First-principles data

Task: estimate the RPBE against the same structure relaxed again result for Fe2P-type Pt2Ge (space group P-62m) (compare: structure).
Answer: energy in RPBE above the lower structure in its try's report 56 meV per atom

Q: What does RPBE against the same structure relaxed again give for β-Mg2SiO4 (compare: structure)?
A: The energy in RPBE above the lower structure in its try's report is 69 meV per atom.